First-principles data

Within r2SCAN, intermetallic Ag8CuSn2 (C2/m, No. 12) is found to have an E_form of 0.0 eV/atom.
Within r2SCAN, the thallium aluminum molybdenum oxide TlAlMo2O8 (P-3m1, No. 164) is found to have an E_form of -2.3 eV/atom.
Within SCAN, the silver mercury indium selenide AgHg2InSe4 (I-42m, No. 121) (remark: doubtful: it includes the strain energy of another functional's geometry) is found to have an E_form of -0.3 eV/atom.
the palladium iridium telluride PdIrTe3 (Cmc21, No. 36) was studied in HSE06 (remark: doubtful: it includes the strain energy of another functional's geometry), where its E_form equals -0.4 eV/atom.
InGa2AlAs4 (I-4) was studied in PET-OMat-S+D3(BJ) (machine-learned potential), where its E_form equals -0.3 eV/atom.
intermetallic TiRh2 (Pnma, No. 62) was studied in HSE06 (remark: doubtful: it includes the strain energy of another functional's geometry), where its E_form equals -0.9 eV/atom.
Rb4BeP2 (R-3m) was studied in r2SCAN, where its E_form equals -0.5 eV/atom.
A freestanding sheet of zinc molybdenum oxide ZnMoO4 (C2/c, No. 15) (1L nanosheet) was studied in rVV10, where its E_form equals -1.9 eV/atom.
Within MS-PBEl, ordered In0.75Al0.25Sb (Amm2, No. 38) is found to have an E_form of -0.1 eV/atom.
Within HSE06, Sc5CuSe2S6 (R3m, No. 160) is found to have an E_form of -1.9 eV/atom.
Within rMS-RPBEl, the strontium palladium ruthenium germanide SrPdRuGe2 (I-4m2, No. 119) (remark: doubtful: it includes the strain energy of another functional's geometry) is found to have an E_form of -0.6 eV/atom.
ordered Zr0.5Ti0.5Te2 (C2/m, No. 12) was studied in vdW-DF3-opt2 (remark: doubtful: it includes the strain energy of another functional's geometry), where its E_form equals -0.8 eV/atom.
Within PET-OMAD-S (machine-learned potential), intermetallic Pd6InSn7 (Cm, No. 8) is found to have an E_form of -0.5 eV/atom.
the scandium tantalum boride Sc2TaB2 (C2/c, No. 15) was studied in vdW-DF-cx (remark: doubtful: it includes the strain energy of another functional's geometry), where its E_form equals -0.2 eV/atom.
the scandium hafnium germanide ScHfGe4 (Amm2, No. 38) was studied in r²SCAN+SOC (remark: doubtful: it includes the strain energy of another functional's geometry), where its E_form equals -0.5 eV/atom.
Within SevenNet-l3i5 (machine-learned potential), LiCrSe2 (R-3m) is found to have an E_form of -0.8 eV/atom.
Within optB88-vdW, intermetallic ScHfIr2 (I4/mmm, No. 139) (remark: doubtful: it includes the strain energy of another functional's geometry) is found to have an E_form of -1.1 eV/atom.
ordered Ru2Si0.75Ge2.25 (P1, No. 1) was studied in PBEsol (remark: doubtful: the cells may differ in a second way, such as a distortion that only some of them made, so their differences needn't come from the stated change), where its E_form equals -0.5 eV/atom.
KScSeTe (R3m, No. 160) was studied in MS2 (remark: doubtful: it includes the strain energy of another functional's geometry), where its E_form equals -1.5 eV/atom.
Within r2SCAN, intermetallic Mo2Co3Rh3 (Pm, No. 6) (remark: doubtful: it includes the strain energy of another functional's geometry) is found to have an E_form of -0.1 eV/atom.
intermetallic IrNiCuAg4 (Cm, No. 8) was studied in vdW-DF-C09 (remark: doubtful: it includes the strain energy of another functional's geometry), where its E_form equals 0.3 eV/atom.
Within optPBE-vdW, ordered In0.75Al0.25As (P3m1, No. 156) (remark: doubtful: it includes the strain energy of another functional's geometry) is found to have an E_form of -0.3 eV/atom.
Within HSE06, intermetallic AgRh3Ni5 (Fmm2, No. 42) is found to have an E_form of 0.0 eV/atom.
the hafnium aluminum phosphide Hf4AlP (I422, No. 97) was studied in MACE-MPA-0 (machine-learned potential), where its E_form equals -0.7 eV/atom.
YPdBi2 (P4/nmm) was studied in vdW-DF3-opt2 (remark: doubtful: it includes the strain energy of another functional's geometry), where its E_form equals -0.7 eV/atom.
Within PBEsol, ZrNbTa2SiGe (Imm2) is found to have an E_form of -0.6 eV/atom.
ZrSHCl (R3m) was studied in PBEsol (remark: doubtful: it includes the strain energy of another functional's geometry), where its E_form equals -1.4 eV/atom.
Mo2Sb3 (C2/m) was studied in HSE06 (remark: doubtful: it includes the strain energy of another functional's geometry), where its E_form equals 0.0 eV/atom.
Within N12, intermetallic Sr5AgZn4 (P4/mmm, No. 123) (remark: doubtful: it includes the strain energy of another functional's geometry) is found to have an E_form of -0.1 eV/atom.
the beryllium hafnium silicide BeHfSi (P63/mmc, No. 194) was studied in PET-MAD-S 1.6 (machine-learned potential), where its E_form equals -0.7 eV/atom.
Within HSE06, Sc3IrGa2Al3 (P-62m) (remark: doubtful: it includes the strain energy of another functional's geometry) is found to have an E_form of -0.9 eV/atom.
Sc5PBi2As2 (Imm2, No. 44) was studied in PET-OMat-S (machine-learned potential), where its E_form equals -1.0 eV/atom.